Simulation summary

Formula	Space group	Case	Functional	ω at 50% κ_ph accumulation [1/cm]	ω at 90% κ_ph accumulation [1/cm]
tetragonal Al2 Cu1 O4	I41/amd	temperature: 300 K	r²SCAN	114	399